Calculated properties

When trigonal V3Cr8Al (space group P3m1) is calculated with r2SCAN, the average QTAIM atomic volume of V is 11.1 Å^3, the average QTAIM atomic volume of Cr is 13.2 Å^3 and the average QTAIM atomic volume of Al is 9.3 Å^3.
We ran r2SCAN+U shifted to the HSE06 gap on RbTlUCl6 (space group P-31c) and found that its long-wavelength refractive index is 1.67, its high-frequency dielectric constant is 2.79, its refractive index at 589 nm is 1.70, its long-wavelength Δn is 0.040, its birefringence at 589 nm is 0.045 and its Abbe coefficient is 33.
We ran r2SCAN+rVV10 on NaGdSe2 (space group R-3m) and found that its average QTAIM atomic volume of Na is 9.5 Å^3, its average QTAIM atomic volume of Gd is 17.3 Å^3 and its average QTAIM atomic volume of Se is 37.8 Å^3.
When monoclinic Pt4CuSn (space group C2/m) is calculated with r2SCAN, the imaginary part of the interband dielectric function at 0.5 eV is 75, the imaginary part of the interband dielectric function at 0.75 eV is 40, the imaginary part of the interband dielectric function at 1 eV is 32, the imaginary part of the interband dielectric function at 1.25 eV is 28, the imaginary part of the interband dielectric function at 1.5 eV is 23 and the imaginary part of the interband dielectric function at 2 eV is 16.
When Pd6In2B (space group Fm-3m) is calculated with r2SCAN, the n(Pd 4d) per atom summed over filled states is 9.3, the palladium 4d band centre (filled states only, Fermi level at zero) is -3.46 eV, the n(In 5s) per atom summed over filled states is 1.1, the indium 5s band centre (filled states only, Fermi level at zero) is -6.28 eV, the n(In 5p) per atom summed over filled states is 1.9 and the indium 5p band centre (filled states only, Fermi level at zero) is -3.95 eV.
We ran r2SCAN+rVV10 on monoclinic CuNiFeTe3 (space group P2_1/m) and found that its electronic density of states N(EF) with SO coupling is 0.49 per eV per atom.
When monoclinic C4H3FN2O2 (space group P2_1/c) is calculated with HSE06, the calculated bandgap is 4.41 eV.
We ran r2SCAN on chalcopyrite GaAs0.5P0.5 and found that its EFG tensor eigenvalue Vzz for Ga is -1.00 ×10²¹ V/m², its Ga quadrupolar asymmetry parameter ηQ is 0.93, its unsigned quadrupole coupling constant (QCC) of Ga is 4.13 MHz, its frequency of the uppermost Ga NQR line is 2.34 MHz, its EFG tensor eigenvalue Vzz for As is -0.49 ×10²¹ V/m² and its As quadrupolar asymmetry parameter ηQ is 0.00.
When monoclinic Au5Zn (space group C2/m) is calculated with r2SCAN, the calculated band gap with SOC is 0.00 eV.
When Rb2LaReN4 (space group I-4) is calculated with r2SCAN+SOC, the r2SCAN band gap with spin-orbit coupling is 2.22 eV.
When monoclinic Mn3OF5 (space group C2/m) is calculated with r2SCAN+U, the VB effective density of states at 300 K is 2.8e+20 cm^-3, the energy offset ΔE to the next same-spin valence band is 0.01 eV and the energy separation between the spin-up and spin-down valence-band maxima is 0.27 eV.
We ran r2SCAN on monoclinic CsEu(CO3)2 (space group C2/c) and found that its n(C 2p) per atom summed over filled states is 1.4, its DOS-weighted average of E − E_VBM over occupied C 2p states is -6.12 eV, its n(O 2p) per atom summed over filled states is 4.7 and its DOS-weighted average of E − E_VBM over occupied O 2p states is -3.23 eV.